Computed values

When Co3Pt2Ge2Si3 [No. 156] is calculated with SevenNet-0 (machine-learned potential), the ΔH_f is -0.08 eV/atom. When an atomically thin sheet of ordered Sn0.5Ge0.5Te2 is calculated with PBEsol, the ΔH_f is 0.04 eV/atom. We ran r²SCAN on CdCsIBr2 [No. 123] and found that its ΔH_f is -1.47 eV/atom. We ran PET-OMat-S (machine-learned potential) on ordered Si0.5Ge2.5N4 [No. 6] and found that its ΔH_f is -0.27 eV/atom.